Computed values

WC gives RhCd₂ (P4/mmm) ((001) plane strained biaxially by +0.8%) a lowest ω_opt(Γ) (< 0 if imaginary) of 78.61 cm⁻¹.